Simulation summary

[r2SCAN meta-GGA] Zr5Sn3Se (P63/mcm), (11-22)-oriented surface, outermost layer Sn, subsurface 2 Zr: average surface stress (f_xx + f_yy)/2 (positive in tension) = 1.7 N/m
[HSE06 hybrid DFT] wolframite-type magnesium molybdate, point defect O_i: trap level E_t − E_v (+/2+) = 1.15 eV, trap depth E_c − E_t (+/2+) = 2.80 eV, trap level E_t − E_v (0/+) = 1.55 eV, donor ionization energy (0/+) = 2.40 eV, trap level E_t − E_v (2-/0) = 3.34 eV, trap depth E_c − E_t (2-/0) = 0.61 eV
[r2SCAN meta-GGA] MgO (Fm-3m), Li on Mg's site next to a vacancy of O: E_bind for Li_Mg (q = -1) + Va_O (q = +2) ⇌ (Li_Mg–Va_O) (q = +1) (> 0 is attractive) = 1.41 eV, E_bind for Li_Mg (q = -1) + Va_O (q = +1) ⇌ (Li_Mg–Va_O) (q = 0) (> 0 is attractive) = 0.73 eV, E_bind for Li_Mg (q = -1) + Va_O (q = 0) ⇌ (Li_Mg–Va_O) (q = -1) (> 0 is attractive) = 0.04 eV
[HSE06 hybrid DFT] monoclinic HfO2 (P21/c), S on O's site next to interstitial O (remark: S_O–O_i(+2) has rearranged away from the named sites): E_bind for E_F at midgap (> 0 is attractive) = 1.42 eV